With DFT-r2SCAN, we obtain for an O atom (bonded to 1 In and 3 Zn; 3.66 Å from the defect) at an O vacancy (charge +2; the missing O was bonded to 2 Ga and 2 Zn; nearest metals Ga at 2.1 Å, Zn at 2.2 Å, Zn at 2.3 Å, Ga at 2.3 Å and In at 3.4 Å) in a-InGaZnO4 obtained at a quenching rate of 3 K ps⁻¹ (remark: such values missed their lab check; a learned potential made the glass) a ¹⁷O quadrupolar coupling constant C_Q of 1.37 MHz and a quadrupolar asymmetry of 0.64. Calculations on the C_Si–O_i pair in α-quartz SiO2 (P3221) (charge +1, spin 1/2, about C1 symmetry, nucleus: Si with 4 O at 1.59 to 1.71 Å, 2.44 Å from the atom with the most spin) with DD-PBE0 on HSE06 geometries (remark: the isotropic part lacks core polarization) yield a ²⁹Si a_iso of 8.84 MHz and an axial component b of the ²⁹Si hyperfine tensor (A∥ = a + 2b) of -0.62 MHz.